Formula	System	Functional	Remark	Result
adsorbate-free (0001) surface of alpha-phase Al₂O₃	etch step *OH + *OH → *O + H2O(g) (H2O forming from OH and a neighbouring OH; once the site has reacted with 2 HBr), 1.37 nm² slab model	rev-vdW-DF2//r2SCAN+rVV10	not checked against measurements; the initial surface may have a lower form; the product is barely a minimum	reaction energy (to the adsorbed products, before desorption) 1.37 eV
Si(111) surface with its remaining dangling bonds terminated by H	reaction I* + H* → HI(g) (recombinative desorption) at two neighbouring top atoms (Si-I and Si-H), lateral cell area of 1.15 nm²	HSE06-D3(BJ)//r2SCAN+rVV10	not checked against measurements	reaction energy to the separated products 3.43 eV
amorphous WO3 with 4.1 OH per nm² (a model of tungsten's native oxide)	reaction Ru(dmpd)2 → C14H21Ru* + H* (by C-H scission; Ru(dmpd)2 = bis(2,4-dimethylpentadienyl)ruthenium), 1.46 nm² cell	optB88-vdW//r2SCAN+rVV10	not checked against measurements; one patch of a glass that a learned potential made	reaction energy from the separated reactants to the adsorbed products, with the surface annealed 0.33 eV
surface reaction CH₃C(O)NCH₂(ads) + O(ads) → CH₃C(O)NCH(ads) + OH(ads) on Co(0001)	-	optB88-vdW//rev-vdW-DF2	not checked against measurements	surface reaction energy ΔE, each adsorbate in its own cell 0.31 eV
pristine Mo(110)	reaction Hf(NMe2)4 → C8H23HfN4* + H* (by C-H scission; Hf(NMe2)4 = tetrakis(dimethylamido)hafnium) at a full inhibitor layer of ethanol (bound by EtOH → C2H5O* + ½ H2; 5.9 per nm²), slab cell with a surface area of 1.54 nm²	r2SCAN+rVV10	not checked against measurements	energy of the adsorbed products relative to the separated reactants 0.01 eV
SiCl₂I* dissociation to SiClI* + Cl* on Si-terminated IrSi(011) (cell axes ordered b < a < c)	-	r2SCAN+rVV10//rev-vdW-DF2	not checked against measurements	surface reaction energy ΔE, each adsorbate in its own cell -0.85 eV
the reaction Ru(CH3C(CH)C(CH2)CH3)(CO)3* → Ru(CO)3* + CH3C(CH)C(CH2)CH3* on Ru/Si-terminated CsCl-type RuSi(110)	-	rev-vdW-DF2	this method puts whole depositions too far uphill	surface reaction energy ΔE, each adsorbate in its own cell -0.38 eV
pristine W(110)	reaction Hf(NMe2)4 → C8H23HfN4* + H* (by C-H scission; Hf(NMe2)4 = tetrakis(dimethylamido)hafnium) at a full inhibitor layer of hexafluoroacetylacetone (enol) (bound by Hhfac → C5HO2F6* + ½ H2; 2.0 per nm²), slab cell with a surface area of 1.48 nm²	optB88-vdW//r2SCAN+rVV10	not checked against measurements; a product has no bond to the surface, and might desorb; the inhibitors move aside, over an unknown barrier	energy of the adsorbed products relative to the separated reactants -1.58 eV
splitting of surface-bound SiF₄ into surface-bound SiF₃ and one fluorine adatom on the molybdenum/silicon-terminated (110) face of tetragonal MoSi₂	-	r2SCAN+rVV10//rev-vdW-DF2	not checked against measurements	surface reaction energy ΔE, each adsorbate in its own cell -0.33 eV
reaction of adsorbed Al(CH₃CH(CH₂)CH₃)2 with adsorbed RhCl(CO)₂ to give adsorbed Al(CH₃CH(CH₂)CH₃)2Cl and Rh(CO)₂ on the Al/Rh-terminated (110) surface of RhAl	-	optB88-vdW//rev-vdW-DF2	this method puts whole depositions too far uphill; an adsorbate has partly split	surface reaction energy ΔE, each adsorbate in its own cell -0.69 eV
HCO(ads) → CH(ads) + O(ads) on the Rh(111) surface	-	optB88-vdW//rev-vdW-DF2	not checked against measurements	surface reaction energy ΔE, each adsorbate in its own cell -0.36 eV
SiHF₂(ads) → SiF₂(ads) + H(ads) on the Ir(211) surface	-	optB88-vdW//rev-vdW-DF2	not checked against measurements	surface reaction energy ΔE, each adsorbate in its own cell -1.23 eV
CH₃CH₂O(ads) → CH₃CHO(ads) + H(ads) on the Ru(0001) surface	-	RPBE//rev-vdW-DF2	not checked against measurements	surface reaction energy ΔE, each adsorbate in its own cell 0.20 eV
SiH₂N(CH₃)₂* → N(CH₃)₂* + SiH₂* step on Si-terminated RhSi(011), MnP prototype, with b < a < c	-	r2SCAN+rVV10//rev-vdW-DF2	not checked against measurements	surface reaction energy ΔE, each adsorbate in its own cell 0.66 eV
*SiCl₃CH₂CHCH₂ → *CH₂CHCH₂ + *SiCl₃ on the Si-terminated (111) facet of NiSi₂	-	RPBE//rev-vdW-DF2	not checked against measurements	surface reaction energy ΔE, each adsorbate in its own cell -0.30 eV
hydrogen-passivated (2×1) reconstruction of the silicon (001) surface, outside the reaction site	reaction Ge2H6(g) → GeH3* + GeH3* (dissociative adsorption; GeH3 goes to the Si atom and GeH3 to the C atom) at the two atoms of one dimer (bare Si and bare C), lateral cell area of 2.36 nm²	rev-vdW-DF2//r2SCAN+rVV10	not checked against measurements; other bonds change too; the product isn't quite the equation's	reaction energy from separated reactants to product -0.97 eV
OH-terminated amorphous HfO₂ (6.7 OH nm⁻²)	reaction HfCl4 → HfCl3* + Cl* at a full inhibitor layer of trimethoxy(propyl)silane (bound by Si(nPr)(OMe)3 + H* → SiC5H13O2* + CH4O; 2.5 per nm²), slab cell with a surface area of 1.19 nm²	HSE06-D3(BJ)//r2SCAN+rVV10	not checked against measurements; in the adsorbed product the ligand only bridges to the surface; one patch of a glass that a learned potential made	energy of the adsorbed products relative to the separated reactants -1.42 eV
CCCHCCF_ads → CCCHCC_ads + F_ads on aluminum-terminated theta-phase CuAl₂(001)	-	RPBE//rev-vdW-DF2	not checked against measurements	surface reaction energy ΔE, each adsorbate in its own cell -1.42 eV
clean TiN (100) facet	reaction Hf(OiPr)4 → Hf(OiPr)3* + OiPr* (Hf(OiPr)4 = tetraisopropoxohafnium), slab cell with a surface area of 1.78 nm²	r2SCAN+rVV10	not checked against measurements	reaction energy from the separated reactants to the adsorbed products, with the surface annealed -2.68 eV
OH-terminated amorphous TiO₂ (4.1 OH nm⁻²)	reaction O-H* + MoF6 → O-MoF5* + HF (with that O pulled off the surface in the product's settled form), slab cell with a surface area of 1.46 nm²	HSE06-D3(BJ)//r2SCAN+rVV10	not checked against measurements; one patch of a glass that a learned potential made	energy of the adsorbed products relative to the separated reactants -0.37 eV; reaction energy to the fully separated products, referenced to the separated reactants 0.01 eV; E(separated products) − E(separated reactants), with the surface annealed -1.00 eV; ΔE_des (gaseous product) 0.39 eV
reaction Ta(N(CH3)2)2* → Ta(N(CH3)2)* + N(CH3)2* on Si-terminated TaSi2(10-12)	-	rev-vdW-DF2	this method puts whole depositions too far uphill	surface reaction energy ΔE, each adsorbate in its own cell -0.07 eV
the reaction CNH* → NH* + C* on Si-terminated C49-TiSi2(021) (axes a < c < b)	-	r2SCAN+rVV10//rev-vdW-DF2	not checked against measurements	surface reaction energy ΔE, each adsorbate in its own cell -1.42 eV
CH₂CHCH* dissociation to CH₂CHC* + H* on Si-terminated PtSi(011) (cell axes ordered b < a < c)	-	RPBE//rev-vdW-DF2	not checked against measurements	surface reaction energy ΔE, each adsorbate in its own cell 1.17 eV
reaction Hf(Cp)* → Hf(cyclo[CCHCHCHCH])* + H* on Si-terminated HfSi(210) (axes b < c < a)	-	optB88-vdW//rev-vdW-DF2	this method puts whole depositions too far uphill	surface reaction energy ΔE, each adsorbate in its own cell 0.44 eV
reaction CH₃N(C)CH₂(a) → CH₂N(C)CH₂(a) + H(a) on δ-Ni₂Si(100), Ni termination, b < a < c axis convention	-	RPBE//rev-vdW-DF2	not checked against measurements	surface reaction energy ΔE, each adsorbate in its own cell 0.69 eV
Si0.5Ge0.5(100)-(2×1), with one H on each dimer atom	etch step (*Si)GeH3 + *Si-H → *Si + *Si + GeH4(g) (GeH4 leaving, with a neighbour's H; once the site has reacted with 2 H2), at the Ge that starts bonded to H at 1.53, H at 1.53, H at 1.54 and Si at 2.39 Å, whose 2.39 Å bond breaks, 1.22 nm² cell	RPBE//r2SCAN+rVV10	not checked against measurements; may include the relief of strain in an etched pit; one random arrangement of the alloy	reaction energy (to the adsorbed products, before desorption) 1.13 eV
the reaction SiFI* → SiF* + I* on Si-terminated tetragonal WSi2(112)	-	optB88-vdW//rev-vdW-DF2	not checked against measurements; the surface itself rearranges	surface reaction energy ΔE, each adsorbate in its own cell -0.12 eV
OH-terminated amorphous SiO₂ (4.1 OH nm⁻²)	reaction O-[C3H9Si]* + Ru(EtCp)2 → O-Ru(EtCp)* + [C3H9Si]EtCp (Ru(EtCp)2 = bis(ethylcyclopentadienyl)ruthenium) at a full inhibitor layer of hexamethyldisilazane (bound by SiMe3(NHSiMe3) + H* → SiC3H9* + SiC3H11N; 2.8 per nm²), less one molecule per cell,, slab cell with a surface area of 1.45 nm²	ωB97M-V//r2SCAN+rVV10	not checked against measurements; one patch of a glass that a learned potential made; the slab has a lower form	energy of the adsorbed products relative to the separated reactants 2.69 eV
CoH(PF₂)* dissociation to Co(PF₂)* + H* on the CoAl(110) surface exposing both Al and Co	-	r2SCAN+rVV10//rev-vdW-DF2	this method puts whole depositions too far uphill; the energy of spin polarization is rev-vdW-DF2's; the slab's lower magnetic state isn't used	surface reaction energy ΔE, each adsorbate in its own cell -0.11 eV
surface decomposition of CH₃CH₂CH₃* to CH₃CHCH₃* + H* on the Al termination of Al₃Ti(110)	-	rev-vdW-DF2	not checked against measurements	surface reaction energy ΔE, each adsorbate in its own cell 0.55 eV
surface decomposition of SiClF₃* to SiClF₂* + F* on the Si termination of Mo₃Si(110)	-	RPBE//rev-vdW-DF2	not checked against measurements	surface reaction energy ΔE, each adsorbate in its own cell -0.43 eV
the reaction CH2N* → CH2* + N* on Si-terminated NbSi2(10-12)	-	rev-vdW-DF2	not checked against measurements; the surface itself rearranges	surface reaction energy ΔE, each adsorbate in its own cell -0.47 eV